Computed values

GaIn$_3$Cu$_2$ (space group P$\bar{4}$m2, no. 115), In-site Sn (Sn$_{In}$) (site 2 of 3), 1 in 12 | r²SCAN | cell parameter a 4.371 Å | lattice parameter c 6.184 Å | average distance from the dopant site to its 4 nearest neighbors 2.708 Å | volumetric strain based on volume per atom 0.414 %